DFT results

RaPbSO6 (space group P312) by mTASK => effective mass of electrons 0.59 m_e